Q: What does PBEsol+U give for an ilmenite NiTiO3(0001) slab (18.4 Å film) (remark: doubtful: it includes the strain energy of another functional's geometry)?
A: The surface formation energy is 2.08 J/m^2.